DFT results

Ba2ZnGa4Al3 [#115] | r²SCAN | average imaginary part of the interband relative permittivity (800–2500 nm) 28
Ca2YGa4 [Immm] | r²SCAN | average imaginary part of the interband relative permittivity (800–2500 nm) 20
LaZn2GaGe [Imm2] | r²SCAN | average imaginary part of the interband relative permittivity (800–2500 nm) 42
Ta3Sn [#123] | r²SCAN | average imaginary part of the interband relative permittivity (800–2500 nm) 35
Sc2Pt9Zn [#123] | r²SCAN | average imaginary part of the interband relative permittivity (800–2500 nm) 33
BaSrBi [#216] | r²SCAN+rVV10 | average imaginary part of the interband relative permittivity (800–2500 nm) 2.1
Sr5Ag2Sn [#140] | r²SCAN | average imaginary part of the interband relative permittivity (800–2500 nm) 26
MgAu3In [#11] | r²SCAN | average imaginary part of the interband relative permittivity (800–2500 nm) 42
Zr3NiSi3 [#12] | r²SCAN | average imaginary part of the interband relative permittivity (800–2500 nm) 34
Zr4NbNi4P4 [#87] | r²SCAN | average imaginary part of the interband relative permittivity (800–2500 nm) 32
AuInP2 [#12] | r²SCAN | average imaginary part of the interband relative permittivity (800–2500 nm) 18
La4PNTe2 [P2/m] | r²SCAN+rVV10 | average imaginary part of the interband relative permittivity (800–2500 nm) 9.5